Formula & Space group & System & experiment & Theory & Remark & Result \\
\hline
TiZrCN & R3m & B substituting for C (next to 3 Ti and 3 Zr), 1 in 8 & - & r2SCAN & - & energy of substitution 1.14 eV \\
TiPdSi2 & P21/m & - & - & PET-OMAD-S (machine-learned potential) & doubtful: it relaxed to a cell whose proportions differ from the given one's by over 8% & arithmetic mean of the Voigt and Reuss shear moduli 29.98 GPa; E_Hill 84.13 GPa \\
trigonal CdHg₂Se₃ (112̄0) & P3m1 & thickness t = 6.5 Å & - & PBEsol & - & ionization potential 5.38 eV \\
YScInN3 & I4mm & (110) surface, 4.7 Å film & - & PBEsol & - & ionization potential 3.69 eV \\
rhombohedral Y₃AlN₄ & R3̄m & C-for-N substitution (C_N) (next to 6 Y), 1/16 substitution & - & PBEsol & - & lattice parameter a 3.330 Å; lattice parameter c 32.26 Å; average distance from the impurity site to the 6 nearest atoms 2.426 Å; relative change in mean atomic volume 0.737 % \\
wurtzite AlN (101̄0) & P6₃mc & thickness t = 10.8 Å & - & SevenNet-0+D3(BJ) (machine-learned potential) & - & surface energy 2.55 J/m² \\
SnSSe & - & Cl-for-S substitution (Cl_S) in a sheet, with 8.33% chlorine & - & PBE+D3 & doubtful: the k-mesh, or the interpolation on it, may be too coarse & work function 5.20 eV \\
orthorhombic CuAlSe₂ & Amm2 & 2D form, 1 layer thick & - & PET-OMat-S (machine-learned potential) & doubtful: it includes the strain energy of another functional's geometry & E_form -0.36 eV atom⁻¹ \\
zinc-blende AlAs (110) & F4̄3m & thickness t = 6.0 Å & AlAs (F-43m): electron affinity 3.5 eV (approximate value) & RPBE & - & E_vac − E_CBM 4.98 eV \\
orthorhombic CdSb (010) & Pbca & thickness t = 4.1 Å & - & vdW-DF-cx & - & ionization potential 4.46 eV \\
MoSTe & Cm & sheet, 2 layers & - & LDA & - & computed energy gap 0.85 eV \\
high-temperature clinoenstatite (MgSiO3) & C2/c & (001) surface, 9.8 Å film & - & PBE+D3 & - & ionization potential 6.05 eV \\
Sb₂S₂BrI & - & 2D form & - & HSE06@PBE & - & computed largest spacing between adjacent energy levels near the Fermi level 2.497 eV; computed E_gap (HOMO-LUMO) 2.497 eV \\
orthorhombic GaVS₄ (110) & Cmcm & thickness t = 5.6 Å & - & PBEsol & - & E_vac − E_CBM 3.80 eV \\
tetragonal AlTaO₄ & I4₁md & - & - & PBE & - & E_form -2.90 eV atom⁻¹ \\
orthorhombic PbAl₂O₄ & Ama2 & Si-for-Al substitution (Si_Al), 1/12 substitution & - & WC & doubtful: it includes the strain energy of another functional's geometry & energy of substitution 1.63 eV \\
CuPt-ordered Ga2AsSb & R3m & (11-20) surface, 8.3 Å film & - & PBEsol & - & ionization potential 4.76 eV \\
rhombohedral WS₂ & - & 2D form, 2L & - & r2SCAN+rVV10 & doubtful & E_vac − E_CBM 3.89 eV \\
LaFeSi & P4/nmm & - & - & PBEsol & - & electronic density of states near the Fermi level (within about 0.4 eV) 0.826 states/eV per atom \\
tetragonal Rb₃TaO₈ & I4̄2m & neutral missing Rb atom (v_Rb) (12-fold site), relative to the pure elements, supercell of 24 atoms & - & PBE & doubtful: it includes the strain energy of another functional's geometry & energy of formation 3.70 eV \\
monoclinic ordered RuGe₀.₅Si₀.₅ (100) & P2₁ & thickness t = 14.4 Å & - & PET-OMat-S (machine-learned potential) & - & surface energy 1.78 J/m² \\
rhombohedral Al₂NP & R3̄m & S-for-P substitution (S_P), 1/7 substitution & - & optB88-vdW & - & electronic density of states near the Fermi level (within about 0.4 eV) 0.182 states/eV per atom \\
cubic Zr (001) & Fm3̄m & thickness t = 6.7 Å & Zr (phase not stated): work function 4.13 eV (Richardson plot, A = 330 A/cm2/K2, thermionic emission) & MS2 & - & work function 3.82 eV \\
monoclinic AuBiTe₄ (100) & P2/m & thickness t = 11.7 Å & - & PET-MAD-S 1.6 (machine-learned potential) & - & surface energy 0.19 J/m² \\